HSE06@PBE run on MoWO6 in Pmc21, two-dimensional (2D) nanosheet, 2 layers finished: computed bandgap energy = 2.33 eV
PET-OMAD-S (machine-learned potential) run on W4Te3S5, two-dimensional (2D) nanosheet finished: E_mix (reference: WTe2 and WS2 sheets of the same type) = -30.59 meV atom⁻¹